First-principles data

We ran r²SCAN on Te on P's site next to a vacancy of P in zinc-blende GaP (F-43m) (charge +2, atom: P with 4 Ga at 2.31 to 2.39 Å, 3.8 Å from the defect) and found that its ground-state q$_{Bader}$(P) is -0.78 e and its Bader charge difference Δq of P (defective minus pristine crystal) is 0.02 e.